Calculated properties

CH3C(C)CHC(CH3)CH2O on Ru(0001); r²SCAN+rVV10//rev-vdW-DF2 (remark: the same calculation in rev-vdW-DF2 missed its lab check); E_form (ref. CH4(g), H2O(g), H2(g)): 5.28 eV
NH2 adsorbed on Mo(110) with an Br precoverage of 6.2 nm⁻², surface cell area 1.12 nm²; r²SCAN+rVV10//rev-vdW-DF2 (remark: the same calculation in rev-vdW-DF2 missed its lab check on clean surfaces); formation energy w.r.t. NH3(g) + H2(g): -1.12 eV; ΔE_ads relative to the clean surface (positive = weaker adsorption): 0.18 eV